Calculated properties

* amorphous Si3N4 with 4.3 NH2 and 4.3 NH per 100 Å² of surface, reaction N-H* + MoO2Cl2 → N-MoO2Cl* + HCl at a full inhibitor layer of butyltrihydroxysilane (bound by Si(nBu)(OH)3 + NH2* → SiC4H11O3* + NH3; 3.4 per nm²), less one molecule per cell,, 1.16 nm² surface unit cell: optB88-vdW//r²SCAN+rVV10 (remark: not checked against measurements; its edge-sharing tetrahedra may be unusually reactive; one patch of a glass that a learned potential made; the reference layer relaxed to a lower form; the separated products may be too high; the slab has a lower form) reaction energy (from the separated reactants to the separated products) -0.07 eV
* otherwise clean Si(001)-2×1 at ε∥ = −1.5%, reaction Cl* + H* → HCl(g) (recombinative desorption) at neighbouring atoms of two dimers in one row (Si-Cl and Si-H), surface cell area 2.29 nm²: HSE06-D3(BJ)//r²SCAN+rVV10 (remark: not checked against measurements; a state with two lone dangling bonds may have a lower, spin-polarized form) reaction energy (to the separated products) 2.60 eV
* bond scission in cyclo[C(CH(CH3)2)CH2CH2CH(CH3)CHCH]* that forms cyclo[C(CH(CH3)2)CH2CH2C(CH3)CHCH]* and an adatom of H on Ru(0001): rev-vdW-DF2 (remark: not checked against measurements) reaction energy (each species adsorbed separately) -0.14 eV
* the reaction Mo(N(CH3)2)2* → Mo(CH3NCH2)(N(CH3)2)* + H* on Mo(110): optB88-vdW//rev-vdW-DF2 (remark: this method puts whole depositions too far uphill) reaction energy (each species adsorbed separately) -0.64 eV
* the reaction Al(Me-amd)(CH3)* → Al(CH3)* + Me-amd* on Al-terminated RuAl(100), Me-amd: N,N'-dimethylacetamidinate: r²SCAN+rVV10//rev-vdW-DF2 (remark: this method puts whole depositions too far uphill) reaction energy (each species adsorbed separately) 0.38 eV
* hydrogenated amorphous silicon-carbon alloy (a-SiC:H) with 42 at.% H (model composition Si40C44H60), reaction Si-H + H2 → Si-H + H2 of one molecule with one Si-H bond, one 1.48 Å bond taken as typical, bond lengths at the attacked Si: 1.48 Å to H and 1.85, 1.87, 1.89 Å to C, outgoing H attached to 1 Si: rev-vdW-DF2 on r²SCAN+rVV10 geometries (remark: the same calculation in r2SCAN+rVV10 missed its lab check on reaction energies; the glass is a bond-switching model; an exchange, so it measures only a rearrangement of the glass) reaction energy (from the free gas and the empty glass, with the by-product removed to the gas, negative if favourable) 0.00 eV
* step in which adsorbed CHCCHC and adsorbed O react to give adsorbed CCHCC and adsorbed OH on Ir(211): RPBE//rev-vdW-DF2 (remark: not checked against measurements) reaction energy (each species adsorbed separately) 0.46 eV
* elementary step Ni(cyclo[CCHCHCHCH])(CH2CHCH2)* → Ni(CH2CHCH2)* + cyclo[CCHCHCHCH]* over NiSi2(111) with Si termination: r²SCAN+rVV10//rev-vdW-DF2 (remark: this method puts whole depositions too far uphill) reaction energy (each species adsorbed separately) -0.46 eV
* decomposition of surface-bound N2H4 to 2 surface-bound NH2 fragments on the Rh(111) facet: RPBE//rev-vdW-DF2 (remark: not checked against measurements) reaction energy (each species adsorbed separately) -1.26 eV
* RuF2* + H* -> RuF* + HF* step on the Ru/Si-terminated CsCl-type RuSi(110) slab: r²SCAN+rVV10//rev-vdW-DF2 (remark: this method puts whole depositions too far uphill) reaction energy (each species adsorbed separately) 0.28 eV
* dissociation of Ta(NH2)F4* into Ta(NH2)F3* and F* on N-terminated ε-TaN(10-11): r²SCAN+rVV10//rev-vdW-DF2 (remark: this method puts whole depositions too far uphill) reaction energy (each species adsorbed separately) -1.02 eV
* bare Si0.5Ge0.5(100), with buckled dimers (p(2×2)), reaction SiH3Me → SiH2Me* + H* (SiH3Me = methylsilane), 1.22 nm² cell: HSE06-D3(BJ)//r²SCAN+rVV10 (remark: not checked against measurements; one random arrangement of the alloy) reaction energy (from the separated reactants to the adsorbed products) -2.04 eV
* amorphous HfO2 with 6.7 OH per nm², reaction O-H* + MoO2Cl2 → O-MoO2Cl* + HCl at a full inhibitor layer of trimethoxy(propyl)silane (bound by Si(nPr)(OMe)3 + H* → SiC5H13O2* + CH4O; 2.5 per nm²), less one molecule per cell,, 1.19 nm² cell: HSE06-D3(BJ)//r²SCAN+rVV10 (remark: not checked against measurements; one patch of a glass that a learned potential made) reaction energy (from the separated reactants to the adsorbed products) -1.26 eV
* reaction (Cp)* → CHCHCHCHCH* on Si-terminated C49-TiSi2(021) (axes a < c < b): r²SCAN+rVV10//rev-vdW-DF2 (remark: not checked against measurements) reaction energy (each species adsorbed separately) -0.20 eV
* surface reaction CH3OH(a) → CH3(a) + OH(a) over Si-terminated IrSi(011) (axes b < a < c): RPBE//rev-vdW-DF2 (remark: not checked against measurements) reaction energy (each species adsorbed separately) -1.80 eV
* dissociation of adsorbed SiClI2 into SiI2* and Cl* on Si-terminated NbSi2(10-12): RPBE//rev-vdW-DF2 (remark: not checked against measurements; the surface itself rearranges) reaction energy (each species adsorbed separately) -0.31 eV
* SiOCH model surface of methylated a-SiO2 (2.8 Si-CH3/nm², 1.4 OH/nm²), reaction [C4H12NSi]* + Ru(cymene)(chd) → [C4H12NSi]Ru(cymene)* + chd (Ru(cymene)(chd) = (1,3-cyclohexadiene)(p-cymene)ruthenium) at a full inhibitor layer of bis(dimethylamino)dimethylsilane (bound by SiMe2(NMe2)2 + H* → SiC4H12N* + C2H7N; 0.7 per nm²), 1.45 nm² surface unit cell: r²SCAN+rVV10 (remark: not checked against measurements; one patch of a glass that a learned potential made; the slab may have a lower form) reaction energy (from the separated reactants to the separated products) 2.22 eV
* SiClI2(ads) → SiClI(ads) + I(ads) on Si-terminated PtSi(011) (axes b < a < c): rev-vdW-DF2 (remark: not checked against measurements; a bond is so stretched that an adsorbate may be little more than its pieces) reaction energy (each species adsorbed separately) -0.16 eV
* amorphous Al2O3 with 7.2 OH per nm², reaction O-[C4H12NSi]* + MoCp2H2 → O-MoH(C5H5)2* + [C4H12NSi]H (MoCp2H2 = bis(cyclopentadienyl)dihydridomolybdenum) at a full inhibitor layer of bis(dimethylamino)dimethylsilane (bound by SiMe2(NMe2)2 + H* → SiC4H12N* + C2H7N; 1.8 per nm²), 1.11 nm² cell: ωB97M-V//r²SCAN+rVV10 (remark: not checked against measurements; one patch of a glass that a learned potential made; the separated products may be too high; the slab has a lower form) reaction energy (from the separated reactants to the separated products) 2.12 eV
* reaction Rh(Cp)* + H* → Rh* + CpH* on Si-terminated MnP-type RhSi(011) (axes b < a < c): RPBE//rev-vdW-DF2 (remark: this method puts whole depositions too far uphill) reaction energy (each species adsorbed separately) 1.24 eV
* bare W(110), reaction Ta(NMe2)5 → Ta(NMe2)4* + NMe2* (Ta(NMe2)5 = pentakis(dimethylamido)tantalum) at a full inhibitor layer of butanethiol (bound by BuSH → C4H9* + S* + ½ H2; 2.7 per nm²), 1.48 nm² cell: r²SCAN+rVV10 (remark: not checked against measurements; a product has no bond to the surface, and might desorb; the inhibitors move aside, over an unknown barrier) reaction energy (from the separated reactants to the adsorbed products) 0.14 eV
* hydroxylated monoclinic ZrO2(-111), with 4.5 bridging OH per nm², reaction O-[C3H9Si]* + Hf(NMe2)4 → O-Hf(NMe2)3* + [C3H9Si]NMe2 (Hf(NMe2)4 = tetrakis(dimethylamido)hafnium) at a full inhibitor layer of (dimethylamino)trimethylsilane (bound by SiMe3(NMe2) + H* → SiC3H9* + C2H7N; 3.0 per nm²), less one molecule per cell,, 1.33 nm² cell: optB88-vdW//r²SCAN+rVV10 (remark: not checked against measurements; the separated products may be too high) reaction energy (from the separated reactants to the separated products) -0.56 eV
* dissociation of adsorbed SiF2I2 into SiFI2* and F* on Si-terminated Mo3Si(110): rev-vdW-DF2 (remark: not checked against measurements) reaction energy (each species adsorbed separately) -0.38 eV
* bond-breaking step that turns adsorbed SiFI into adsorbed SiI plus fluorine adatom on Ni/Si-terminated NiSi(111): rev-vdW-DF2 (remark: not checked against measurements; the surface itself rearranges; an adsorbate has partly split) reaction energy (each species adsorbed separately) -0.74 eV